We ran r²SCAN on the N–Sc complex (N_O–Sc_Hf) in o-HfO2 (space group Pca2_1) (C1-symmetric defect at the 3-fold O site, q = +3) and found that its mean separation of the defect's nitrogen atom from 2 neighbouring oxygen atoms is 1.361 Å and its net spin magnetic moment is 1 μ_B.
We ran r²SCAN ΔSCF on a Ga atom (with a share of the trapped electrons; neighbours O at 1.96, 2.01 and 2.03 Å; nearest metal Ga at 3.11 Å; 1.55 Å from the defect) at an O vacancy (charge 0; the missing O was bonded to 1 In and 3 Ga; nearest metals Ga at 1.5 Å, Ga at 2.0 Å, Ga at 2.4 Å, In at 2.5 Å and Ga at 3.2 Å) in amorphous In-Ga-Zn-O (In:Ga:Zn = 1:4:1) (remark: not checked against measurements; a learned potential made the glass) and found that its Ga 2p XPS binding energy shift vs. the mean over Ga atoms in the defect-free film is -0.78 eV.
We ran BEEF-vdW on rev-vdW-DF2 geometries on an ordered monolayer of the thiol C12H23F3S (R-SH → RS* + ½ H2, R = 12,12,12-trifluorododecyl) on bare Ag(111) (3.47 molecules per nm², 1 per cell) (remark: this kind of calculation missed its lab check; without the metal adatoms that real thiolates bind; such changes were mostly too negative) and found that its Φ_coated − Φ_uncoated is 0.62 eV.
We ran HSE on N on O's site with added H near the interface of amorphous Al2O3 on amorphous InGaZn4O7 (0.3 Å into the amorphous Al2O3 from interface 1) (remark: one site in one model; this method missed its lab check) and found that its isotropic N-14 hyperfine coupling constant of the atom with the largest spin density, charge state -1 is 20.2 MHz.
We ran r²SCAN+rVV10 on a C atom (in C4H10GaO3; bonded to 2 H, C and Ga; C-C 1.51 Å, C-Ga 1.98 Å) of the adsorbed product of the step O-GaEt2* + O3 → O-GaEt(CH2CH2-OOOH)* (earlier: GaEt3 binds at O-H and loses Et as C2H6) on (010) β-Ga2O3 hydroxylated to 5.8 bridging and 5.8 terminal OH/nm² (adsorbed at an areal density of 0.73/nm²) (remark: the product may have lower forms) and found that its bond length d(C-H) is 1.09 Å and its height z (z = 0 at the top heavy atom of the adsorbate-free surface) is 1.6 Å.
When an O atom (bonded to 2 In and 1 Ga; 3.85 Å from the defect) at an O vacancy (charge 0; the missing O was bonded to 4 In; nearest metals In at 1.8 Å, In at 2.0 Å, In at 2.4 Å, In at 2.7 Å and In at 3.9 Å) in amorphous In-Ga-Zn-O (In:Ga:Zn = 10:1:1) is calculated with LAK on r²SCAN geometries (remark: such values missed their lab check; a learned potential made the glass), the ¹⁷O NMR quadrupolar coupling parameter C_Q is 5.19 MHz.
When the reaction SiF3-OSn(OH)3 + HF2⁻ (aqueous Si–O cleavage, Sn silicate cluster model) (3 additional explicit water molecules, 1 M etchant, associative mechanism, second alternative to the lowest pathway found) is calculated with PBE0-D3(BJ)/SMD//B3LYP-D4 (remark: this method missed its lab check; the metal has fewer neighbors than in many solids, so may react far more easily than its film; the metal may hold too few waters; forms with a further bridge, which can be much lower, were left out), the maximum Gibbs energy rise from the reactants or any minimum to a later transition state at 25 °C is 41.3 kJ mol⁻¹.
When a Zn atom (bonded to 4 O; 3.59 Å from the defect) at an O vacancy with one H 3.7 Å away (charge -1; as H on metal; the missing O was bonded to 2 In and 2 Zn; the metals nearest to the vacant site are Zn at 1.8 Å, In at 2.0 Å, Zn at 2.3 Å, In at 2.7 Å and In at 3.4 Å) in amorphous In-Ga-Zn oxide (In:Ga:Zn = 5:1:6) is calculated with r²SCAN (remark: such values missed their lab check; a learned potential made the glass; it may ionize in a larger cell; metals trap two of the electrons, and in HSE06 such forms are almost never as stable as charge +1), the ⁶⁷Zn NMR quadrupolar coupling parameter C_Q is -12.0 MHz and the quadrupole asymmetry parameter η is 0.70.
We ran HSE06-D3(BJ)//r²SCAN+rVV10 on the etch step (*Si)3Si(OH) + HCl(g) → (*Si)3SiCl + H2O(g) (HCl replacing OH) on fully OH-capped Si(111) (1:1 ratio of OH to top-layer Si) (A_cell = 1.15 nm²) (remark: not checked against measurements; a proton is already shared or passed in the adsorbed state) and found that its adsorption energy E_ads before reaction (negative = exothermic) is -0.54 eV.
We ran r²SCAN on r²SCAN+rVV10 geometries on a surface Si atom (bonded to O and 2 C, and to O of the adsorbate; 1.2 Å below the adsorbate-free surface's top heavy atom) beside reacted EtCOOH (turned into C4H9O2 (with CH3 from the slab, on Si)) on TMS-silylated amorphous SiO2 with 2.1 O-SiMe3 and 2.1 OH per nm² (adsorbed at an areal density of 0.69/nm²) (remark: one small patch, and a learned potential made the glass; the surface is metastable, as it has a lower form; other products may be lower) and found that its Bader atomic charge q(Si) in the electronic ground state is 3.01 e and its net Bader charge of the core-ionized silicon atom, core-hole charge included is 2.58 e.
When gaseous ZnO (name: zinc monoxide) is calculated with binary-encounter-Bethe (BEB) theory on Hartree-Fock orbitals with an ωB97M-V threshold (remark: not checked against measurements; spin-contaminated), the incident electron energy at maximum ionization cross section is 90 eV.
When an O atom (bonded to C and Si, and to Ti of the surface; O-C 1.42 Å, O-Si 1.78 Å, O-surface Ti 2.10 Å; one of 2 alike) of intact adsorbed Si(OEt)4 on bare, unpassivated (100) TiN (adsorbed at an areal density of 0.86/nm²) is calculated with r²SCAN ΔSCF on r²SCAN+rVV10 geometries (remark: its lab check passed, but had no case like this; the hole is probably overscreened in this small cell), the BE(O 1s) relative to the Fermi edge with single-line experimental calibration is 532.89 eV.